Computed values

compound, symmetry, system, method, remark, result
(110)-oriented lanthanum tantalum oxynitride surface, Fmmm, "ON termination above La2Ta2N2, from the bulk band edges", DFT-HSE06, -, ionization energy 5.1 eV
(101)-oriented Al2FeNiRh4 surface, P4/mmm, a half-occupied layer of FeNi termination above 2 Rh, DFT-r2SCAN, -, mean tensile surface stress (τ_11 + τ_22)/2 2.0 N/m
β-NaFeO2-type magnesium tin nitride, -, "Sn-site Al, chemical potential limit: equilibrium with host decomposition phases", r2SCAN with HSE06 band edges, further charges may be stable, E_form at the VBM (q = 0) 1.93 eV; E_form at the VBM (q = -1) 2.60 eV
magnesia, Fm-3m, Mg-site Al neighboring Mg-site Sc, PBE0, -, (+2/+1) charge transition level above the VBM 6.15 eV
(100)-oriented O4S3Sc4 surface, Amm2, a half-occupied layer of ScOS termination above ScO, DFT-r2SCAN, -, empty surface state depth below E_C 0.27 eV; mean tensile surface stress (τ_11 + τ_22)/2 0.9 N/m
LiO6Si2V, C2/c, "Li hopping between interstitial positions, ion charge: 1, path: the easiest that leads in all three directions", r2SCAN+U on a learned potential's paths, -, 3D migration barrier 0.89 eV
(112)-oriented BaIn4 surface, I4/mmm, In termination above BaIn2, DFT-r2SCAN, -, mean tensile surface stress (τ_11 + τ_22)/2 1.5 N/m
Ni0.492Ir0.508, Fm-3m, random alloy, DFT-r2SCAN, -, average Ni–Ni nearest-neighbor distance 2.59 Å; average Ni–Ir nearest-neighbor distance 2.61 Å; average Ir–Ir nearest-neighbor distance 2.64 Å